First-principles data

Task: estimate the r2SCAN meta-GGA result for Ba2VN3(010) (Cmce).
Answer: valence band maximum below the vacuum level 2.0 eV

Task: estimate the r2SCAN meta-GGA result for delafossite KCeS2(10-14).
Answer: valence band maximum below the vacuum level 3.1 eV

Q: What does r2SCAN meta-GGA give for LiNiMnO4(110) (Imma)?
A: The valence band maximum below the vacuum level is 5.4 eV.

Q: What does r2SCAN meta-GGA give for BaAg2Te2(210) (Pnma)?
A: The valence band maximum below the vacuum level is 4.7 eV.